First-principles data

Calculations on As<sub>2</sub>PdSr<sub>3</sub> (space group Pnma, #62) with r2SCAN+rVV10 yield an energy separation between the two highest valence bands of 0.00 eV.